We ran GGA-PBEsol on a neutral W vacancy (next to 4 Ge and 6 Si) in WGeSi [Cmmm] (36-atom cell) and found that its density of states within about 0.4 eV of the Fermi level is 0.168 states/eV per atom.

We ran r²SCAN on a neutral Ga-on-B antisite (site 2 of 5) in Lu2AlGaB8 [Amm2] (24-atom cell, from the pure elements) and found that its formation energy is 3.95 eV.

When the (10-10) surface of HfTa2C3 [P-3m1] (8.3 Å film) is calculated with GGA-PBE (remark: doubtful: it includes the strain energy of another functional's geometry), the surface energy is 3.82 J/m².

We ran HSE06@PBE on the CsCNS (100) surface [Pnma] (slab thickness = 8.2 Å) and found that its theoretical band gap is 5.04 eV.

We ran r²SCAN on the AlSc3N4 (11-20) surface [R-3m] (slab thickness = 6.2 Å) and found that its electron affinity is 2.30 eV.

When the (110) surface of CuAsN2 [I-42d] (9.6 Å film) is calculated with LDA, the mean distance to the nearest neighbour is 1.828 Å, the distance between the film's outermost nuclei is 8.496 Å and the shortest distance between two atoms is 1.784 Å.

We ran LDA on the RuAsP (100) surface [Pmn21] (slab thickness = 7.3 Å) and found that its theoretical band gap is 0.00 eV. Measurements on bulk RuAsP (phase not stated) find an optical gap of 0.8 eV (298 K, approximate, sintered powder, diffuse reflectance).

We ran r²SCAN on Al2BiLuO6 [R3] and found that its volume is 10.5 Å³ per atom.